- epsilon-Fe5Al8, Tl dopant on an Al site (12-fold site), on 1 of 16 sublattice sites: DFT-HSE06 DOS within ~0.4 eV of EF 0.289 states/eV per atom, spin polarisation near the Fermi level -3.53 %, net magnetic moment of the simulation cell (spin only) 23.68 μ_B, largest local spin magnetic moment μ_spin 2.955 μ_B
- TiMoC2 (space group R-3m), Pb dopant on a Mo site, on 1 of 7 sublattice sites: DFT-PBEsol DOS within ~0.4 eV of EF 0.333 states/eV per atom
- UAuCu4 (space group F-43m): DFT-r2SCAN (remark: not the ground state; doubtful: the cells may be in different spin or electronic states, so their differences needn't come from the stated change) DOS within ~0.4 eV of EF 1.459 states/eV per atom, spin polarisation near the Fermi level 74.88 %, largest local spin magnetic moment μ_spin 1.775 μ_B
- SrAgIn2 (space group Cmcm): HISS DOS within ~0.4 eV of EF 0.295 states/eV per atom